Crystal	Space group	Method	Calculated excess of the optical onset over the energy gap [eV]	Absorption threshold for vertical transitions at α = 10 μm⁻¹ [eV]	Absorption coefficient at 589 nm from direct transitions [per μm]	Maximum theoretical PV efficiency for a 0.5-micrometer-thick absorber (direct absorption only) [%]
Sn2Te3	#62	r2SCAN+rVV10 shifted to the HSE06 gap	0.20	1.25	69	10.6
K2CdPH	#11	r2SCAN shifted to the HSE06 gap	0.24	2.89	0.037	15.7
LaNpN3	Pnma	r2SCAN shifted to the HSE06 gap	0.19	2.62	0.055	16.2
Mn2O(PO4)	#2	r2SCAN+U shifted to the HSE06 gap	0.15	2.39	0.00	13.4
Li2CeYTe4	#10	r2SCAN+rVV10 shifted to the HSE06 gap	1.14	3.26	0.35	11.6
SeF	P1	r2SCAN+rVV10 shifted to the HSE06 gap	0.32	2.52	0.00	14.3
Tl2Cd2TeO6	#12	r2SCAN shifted to the HSE06 gap	0.70	3.44	0.00	5.2
Na3Ba2SrBiSb2	#38	r2SCAN+rVV10 shifted to the HSE06 gap	0.20	2.02	12	27.7
GeAs2Te4	Pnma	r2SCAN+rVV10 shifted to the HSE06 gap	0.17	1.12	92	24.6
Ag4SeS	#109	r2SCAN+rVV10 shifted to the HSE06 gap	1.16	2.68	1.2	8.4
Ta2Pt3S8	#55	r2SCAN shifted to the HSE06 gap	0.23	1.70	21	26.3
Hf2ON2	#1	r2SCAN shifted to the HSE06 gap	0.32	3.65	0.00	12.7
BiSBr	#62	r2SCAN+rVV10 shifted to the HSE06 gap	0.10	3.26	0.00	7.9
Bi2Te3	#167	r2SCAN+rVV10 shifted to the HSE06 gap	0.33	1.54	88	20.6
Tl3POS3	#173	r2SCAN+rVV10 shifted to the HSE06 gap	0.62	3.56	0.00	3.2
Se2S	#1	r2SCAN+rVV10 shifted to the HSE06 gap	0.14	2.95	0.00	10.9
LiAsSeS	#6	r2SCAN shifted to the HSE06 gap	0.03	0.88	53	15.6
rhombohedral Sb2Te3	-	r2SCAN+rVV10 shifted to the HSE06 gap	0.16	0.91	130	10.8
Tl2Ag2HfTe4	#12	r2SCAN+rVV10 shifted to the HSE06 gap	0.10	1.75	26	17.9
Sr3NbAs3O	Pnma	r2SCAN+rVV10 shifted to the HSE06 gap	0.17	2.14	6.4	23.2
RaSr2Sb2	#164	r2SCAN+rVV10 shifted to the HSE06 gap	0.20	2.43	3.1	18.9
NbP4O12	#15	r2SCAN shifted to the HSE06 gap	0.52	5.36	0.00	1.9
SrCr(PO4)2	#12	r2SCAN+U shifted to the HSE06 gap	0.04	1.94	7.1	24.1
Nb4Pt5Sn5	#82	r2SCAN shifted to the HSE06 gap	0.36	1.81	50	21.5